DFT results

At the vdW-DF3-opt2 level, a (112̄0)-oriented C1 Hf2 Se1 surface (R3m) (film 10.1 angstroms in thickness) (remark: doubtful: it includes the strain energy of another functional's geometry) shows a surface energy per unit area of 2.37 J/m^2.

According to BLYP+U, B1 neodymium phosphide has a maximum atom-resolved spin moment of 2.849 μB. Experiment gives it an ordered moment of 1.8 μB (cubic, for Nd, 4.2 K).

At the DFT-PBEsol level, a (010)-oriented Bi2 Ca1 O4 surface (Fdd2) (film 11.9 angstroms in thickness) shows a conduction band minimum below the vacuum level of 1.99 eV.

At the MACE-MPA-0 (machine-learned potential) level, Ge2 K2 O7 Pb2 (P3̄) shows a formation energy per atom of -1.76 eV atom⁻¹.

At the HSE12+SOC level, the (110) surface of InGaAsSb (P2221) (13.0 Å film) shows an ionisation energy of 5.05 eV.

According to DFT-PBEsol, a (010)-oriented Hf2 Ir1 O8 W1 surface (Cmm2) (film 10.2 angstroms in thickness) has a surface energy per unit area of 0.78 J/m^2.

According to DFT-PBEsol, substitutional Pb on the Mg site in Al7 Ba2 Mg1 (P4̄m2) (1 of 4 replaced) has a substitution energy E_sub of 0.00 eV.

According to r2SCAN+D3(BJ), a sheet of Sc1 Si1 Te3 (P3̄1m) (2 monolayers) has a computed bandgap energy of 0.88 eV.

According to DFT-r2SCAN, a neutral O vacancy in nickel cobaltite (I4₁/amd) (28-atom supercell) has an average nearest-neighbor outward relaxation at the defect site of -0.101 Å and a maximum host-atom displacement of 0.239 Å.

According to WC, a neutral Ba-on-Mg antisite defect in Ba1 Ga3 Mg1 (I4̄m2) (25-atom supercell, referenced to the pure elements) (remark: doubtful: it includes the strain energy of another functional's geometry) has an E_form of 1.30 eV.

According to HSE06+D3(BJ), Cd substituting for Nb (site 1 of 2) in NbS3-I (P-1) (1 in 8) (remark: doubtful: it includes the strain energy of another functional's geometry) has a substitution energy E_sub of 3.98 eV.

At the r2SCAN+rVV10 level, a (010)-oriented ferrous pyrophosphate surface (P2₁/c) (film 4.9 angstroms in thickness) shows a conduction band minimum below the vacuum level of 3.87 eV.

According to DFT-HSE06, a neutral Hf vacancy (3-fold site) in Hf3SnN2 (P63/mmc) (36-atom cell) has a DOS within ~0.4 eV of E_F of 0.289 states/eV per atom.

At the DFT-r2SCAN level, a neutral In vacancy (12-fold site) in Y3NiIn5 (P31m) (27-atom cell, from the pure elements) shows an E_form of 1.87 eV.

At the PET-OMAD-S (machine-learned potential) level, a neutral Pt self-interstitial in Pt1 Sc1 Zn1 (Cmcm) (36-atom supercell, referenced to the pure elements) shows an E_form of 0.70 eV.

At the DFT-PBEsol level, Ta4CoIr5Al6 (I-42m) shows a DOS within ~0.4 eV of E_F of 0.699 states/eV per atom, a spin polarization P close to the Fermi level of -4.00 %, a maximum atom-resolved spin moment of 0.800 μB and a mixing energy relative to Ta₂Co₃Al₃ and Ta₂Ir₃Al₃ in the P4̄m2 structure of -0.148 meV per atom.

According to DFT-PBEsol, Au1 Ba4 Pd1 (C2/c) has a Debye temperature from elastic constants of 113.7 K.

According to DFT-PBEsol, the (010) surface of Ti2TaMo6 (C2/m) (6.6 Å film) has a DOS within ~0.2 eV of E_F of 1.162 states/eV per atom.

At the DFT-r2SCAN level, a neutral Nb-on-Pt antisite (next to 2 Nb and 10 Pt) in NbPt7 (C2/m) (32-atom cell) shows an average nearest-neighbor outward relaxation at the defect site of -0.019 Å and a maximum host-atom displacement of 0.141 Å.

At the EAM (force field) level, a (010)-oriented Au5 Cu6 Ni1 surface (Cmmm) (film 17.5 angstroms in thickness) shows a surface energy per unit area of 1.36 J/m^2.

According to DFT-PBEsol, the (100) surface of MgNiP (P4/nmm) (7.5 Å film) has a DOS within ~0.2 eV of E_F of 0.580 states/eV per atom.

According to DFT (LDA), a sheet of Br1 F2 Ge1 Tl1 (P2₁/m) (1L) (remark: doubtful: the cell may not be fully relaxed) has a conduction band minimum below the vacuum level of 3.19 eV.

At the r2SCAN+rVV10 level, a sheet of Ca1 Cl6 Mn1 (C2) (2 monolayers) shows an energy of cleavage of 0.18 J/m^2.

At the DFT-PBEsol level, a (001)-oriented Ga2 Nb1 V2 surface (C2/m) (film 4.8 angstroms in thickness) shows a work function φ of 3.57 eV.